formula  space group  case  theory  remark  result
anti-ThCr2Si2-type Gd$_{2}$BiO$_{2}$  -  -1% isotropic strain within the (001) plane  PBEsol  -  V/N 19.9 Å³/atom
CaCuF6  R-3  +1.6% biaxial strain in the (0001) plane, other dimensions held  r2SCAN  without LO-TO splitting  top zone-centre optical mode 566 1/cm
Ag$_{2}$Au  Cmcm  fixed Ag$_{2}$In cell  r2SCAN  -  computed band gap E$_{g}$ 0.00 eV
Mg$_{2}$STe  P3m1  -  PET-OMAD-S (machine-learned potential)  -  average lattice thermal conductivity at room temperature 7.945 W m⁻¹ K⁻¹; lattice thermal conductivity κ$_{⊥}$ (normal to c) at room temperature 8.523 W m⁻¹ K⁻¹; phonon thermal conductivity along the c-axis at room temperature 6.790 W m⁻¹ K⁻¹; average lattice thermal conductivity of the isotopically pure crystal at room temperature 8.228 W m⁻¹ K⁻¹